Simulation summary

1. monoclinic HfO2, Si incorporated on the Hf sublattice neighboring N incorporated on the O sublattice (Si_Hf–N_O), charge 0, spin 1/2, on the O site with 4 Hf at a mean 2.20 Å, about C1 symmetry, nucleus: O with 3 Hf at 2.03 to 2.11 Å, 2.62 Å from the atom with the most spin: r2SCAN on HSE06 geometries (remark: this charge is never the stable one) ¹⁷O quadrupolar coupling constant CQ -1.24 MHz, spin density integrated over the atom's Voronoi cell 0.011 electrons
2. clean (111) facet of Cu, tricarbonyl(trimethylenemethane)ruthenium adsorbed on a full inhibitor layer of methanesulfonic acid (bound by MeSO3H → CH3SO3* + ½ H2; 5.4 per nm²), less one molecule per cell,, 1.48 nm² supercell, gas pressure 10 Pa: transition-state theory on r2SCAN+rVV10 (remark: not checked against measurements; the reference layer relaxed to a lower form; with estimated vibrations) common logarithm of the fraction of sites occupied by the intact molecule at equilibrium at 250 °C, disregarding reactions -8.4
3. surface reaction CH3CC* → CH2CC* + H* on the Ni-terminated δ-Ni2Si(100) surface (axes b < a < c): rev-vdW-DF2 length of the breaking C-H bond in the transition state 1.72 Å, rigid-slab imaginary frequency at the first-order saddle point, given as a positive number 698 1/cm, net Bader charge of the adsorbate at the transition state -1.66 e, zero-point energy correction to the forward activation energy -0.11 eV
4. InGaZnO4 in a low-density amorphous state at 4.75 g/cm³, O atom (neighbours Ga at 1.82 Å (which has 4 O), In at 2.19 Å (5 O), In at 2.22 Å (5 O)), quenched structure 4, no defects, broadening of 1 eV, energy axis shifted so the ZnO peak matches experiment: r2SCAN with half a core hole (remark: not checked against measurements; a learned potential made the glass) O K-edge absorption cross section at the 1st of 3 peaks 0.93 Mb, absolute height of the 2nd of 3 peaks in the oxygen K-edge absorption spectrum 1.06 Mb, O K-edge XANES intensity at the top of peak 3 of 3 (as a cross section) 0.51 Mb
5. bare Cu2O(111), ordered monolayer of the alcohol C8H18O (R-OH → RO* + H*, R = octyl, H* on a surface anion), 4.84 molecules per nm², 3 per cell: rev-vdW-DF2 (remark: not checked against measurements; a non-stoichiometric surface may be more stable; not every molecule is bonded to the surface; protons moved, so the layer isn't quite the equation's product; includes a rearrangement of the surface) monolayer formation energy per molecule from the uncoated substrate and the vapor (negative values favorable) -1.65 eV, area-normalized reaction energy with respect to the uncoated substrate and the vapor (negative values favorable) -8.0 eV/nm²
6. AlN (wurtzite), Mg content 16.7% and Ta content 8.33% of cation sites, (0001) film, εxx = εyy = 0%, single SQS cell (Al36Mg8Ta4N48), single ferroelectric domain: DFT-LDA (remark: the same calculation in r2SCAN+rVV10 missed its lab check) piezoelectric charge constant d33,f of a clamped film, perpendicular to the film plane 7.42 pm/V
7. an isolated pair of neutral Kr atoms, lowest electronic state found, spin-unrestricted: scalar-relativistic CCSD(T) (remark: unlike r2SCAN's) net number of unpaired electrons at 1.2 Å 0.00
8. isolated neutral O–Na atom pair, lowest state found, referenced to the free atoms: scalar-relativistic r2SCAN (remark: not checked against measurements) two-body interaction energy at 1.3 Å separation 4.073 eV, two-body interaction energy at 1.4 Å separation 1.300 eV, two-body interaction energy at 1.5 Å separation -0.446 eV, two-body interaction energy at 1.6 Å separation -1.506 eV
9. Si(100)-(2×1), with one H on each dimer atom, reaction Si-H* + ZrCl4 → Si-ZrCl3* + HCl (ligand exchange on a hydrogen-ended surface), 1.18 nm² cell: transition-state theory on ωB97M-V//r2SCAN+rVV10 with a CCSD(T) cluster correction (remark: not checked against measurements; the products lie above the transition state) log10(rate/s⁻¹) per free site from the gas at 1 Torr, 100 °C -14.4, log10(rate/s⁻¹) per free site from the gas at 1 Torr, 200 °C -10.9, log10(rate/s⁻¹) per free site from the gas at 1 Torr, 300 °C -8.6, log10(rate/s⁻¹) per free site from the gas at 1 Torr, 400 °C -7.0, log10(k/s⁻¹) from the adsorbed state at 100 °C -10.1, log10(k/s⁻¹) from the adsorbed state at 200 °C -5.1
10. substitutional F at the O site in a-InGaZnO with In:Ga:Zn = 1:3:6, O site, d(O–Zn) = 1.92, 1.97 Å, d(O–Ga) = 2.03 Å and d(O–In) = 2.23 Å in the defect-free cell: HSE06 (relaxed in HSE06) (remark: a learned potential made the glass; not checked against measurements; one site in one model; a lower form of another sort isn't counted) ΔE for filling V_O with ½F2 (q = 0 → +1, EF = E_CBM, negative if favorable) -3.99 eV
11. amorphous In-Ga-Zn oxide (In:Ga:Zn = 4:1:1), O atom (bonded to 2 In and 1 Ga; to 3 In and 1 Ga without the defect; 2.10 Å from the defect) at an O vacancy (charge 0; the missing O was bonded to 2 In, 1 Ga and 1 Zn; nearest metals Ga at 1.3 Å, In at 2.0 Å, In at 2.4 Å, Zn at 2.5 Å and In at 3.5 Å): r²SCAN (remark: such values missed their lab check; a learned potential made the glass) C_Q (e²qQ/h) of ¹⁷O 4.92 MHz, quadrupole asymmetry parameter η 0.28
12. interstitial O in non-crystalline In-Ga oxide of metal ratio In:Ga = 1:5, at a site where it rests at charge 0 as a peroxide ion, with O bonded to Ga at 2.00 Å, Ga at 2.02 Å, and O bonded to Ga at 1.86 Å, In at 2.52 Å, Fermi level at the conduction band minimum, against ½O2: HISS (remark: a learned potential made the glass; not checked against measurements, and a related check on crystals missed; a single hole may be bound too weakly; one site in one model) formation energy in charge state -1 0.06 eV
13. Mo adatom at a close-packed step on Mo(110) with Sb at alternate step-edge sites: transition-state theory on r2SCAN+rVV10 (remark: this method missed its lab check on barriers; the adatom is metastable, as it's lower once it enters or rearranges the surface; the slab's magnetism may be an artefact; the added element's arrangement is assumed) periphery-diffusion hopping rate per path along the foot of the step at 25 °C 0.59 s⁻¹, periphery-diffusion hopping rate per path along the foot of the step at 100 °C 190 s⁻¹, periphery-diffusion hopping rate per path along the foot of the step at 250 °C 140000 s⁻¹, periphery-diffusion hopping rate per path along the foot of the step at 400 °C 5.4e+06 s⁻¹
14. amorphous SiO2 with 4.1 OH per nm², reaction BuSH → SBu* + H* (by S-H scission, opening one of the surface's Si-O bonds; BuSH = butanethiol), 1.45 nm² cell: rev-vdW-DF2//r2SCAN+rVV10 (remark: not checked against measurements; one patch of a glass that a learned potential made; the slab has a lower form) reaction energy from the separated reactants to the adsorbed products -0.24 eV
15. gaseous SnEt2Cl2, name: dichlorodiethyltin: binary-encounter-Bethe (BEB) theory on Hartree-Fock orbitals with an ωB97M-V threshold (remark: not checked against measurements) electron-impact total ionization cross section (TICS) at 10 eV 0.0202 Å², electron-impact total ionization cross section (TICS) at 12 eV 0.362 Å², electron-impact total ionization cross section (TICS) at 15 eV 2.38 Å², electron-impact total ionization cross section (TICS) at 20 eV 7.23 Å², electron-impact total ionization cross section (TICS) at 30 eV 14.0 Å², electron-impact total ionization cross section (TICS) at 50 eV 19.5 Å²
16. heavily tin-doped 4H-SiC (P6_3mc) with 1.56% carbon-site substitution (7.6×10²⁰ cm⁻³), ordered neutral h-site dopants, 4 Si neighbors, undoped-host lattice (r2SCAN), site sym. 3m, w/o SOC: TASK on r2SCAN geometries (remark: not checked against measurements; another form is close in energy, and other methods may prefer it) conduction band velocity renormalization v/v_undoped at the nominal Fermi level for one electron per dopant (corrected for Brillouin-zone folding) 1, spectral weight of the unfolded conduction band at the hypothetical EF for n = N_dopant 95 %, fraction of conduction-band weight on tin at the level one electron per dopant would fill to 2.7 %, replaced-atom character of the undoped conduction band at the energy corresponding to a filling of one electron per dopant 0.3 %